Crystal & Case & Method & Remark & Extra thermal resistivity at room temperature [m K/kW] \\
\hline
beta-silicon nitride & Zn_Si, neutral charge state, spin moment 2 μB, defect density 1×10²⁰ cm⁻³, orientationally averaged & r2SCAN + T-matrix and Boltzmann transport & this method missed its lab check; leaves out scattering by the defect's spin or reorientation; may not be converged in the phonon mesh; this method makes the pure crystal's conductivity far too high; the force constants are rough; sensitive to a small gap between the defect's levels & 10 \\